Be on Al's site next to Sc on Al's site in wurtzite AlN [P63mc] (charge +1, spin 1, about C1 symmetry, nucleus: Al with 4 N at 1.85 to 1.94 Å, 3.81 Å from the atom with the most spin) was studied in hybrid DFT (HSE06) (remark: the isotropic part lacks core polarization), where its aluminum-27 A-tensor principal value closest to zero equals -11.5 MHz, its ²⁷Al principal hyperfine constant Aii (middle in magnitude) equals -13.7 MHz and its largest-magnitude principal component of A(²⁷Al) equals -14.4 MHz.
The Mo interstitial in alpha-alumina [No. 167] (charge +1, spin 1/2, about Ci symmetry, nucleus: Al with 6 O at 1.84 to 1.97 Å, 3.69 Å from the atom with the most spin, mean of 2 alike) was studied in hybrid DFT (HSE06) (remark: the isotropic part lacks core polarization), where its aluminum-27 A-tensor principal value closest to zero equals 8.00 MHz, its ²⁷Al principal hyperfine constant Aii (middle in magnitude) equals 8.08 MHz and its largest-magnitude principal component of A(²⁷Al) equals 10.5 MHz.